{"compound": "Cs12BiSb3", "space_group": "Pm-3m", "method": "LAK", "remark": "doubtful: the cell and its end members may not have kept one structure", "energy of mixing from Cs3Sb and Cs3Bi in the Fm-3m structure [meV/atom]": 0.813}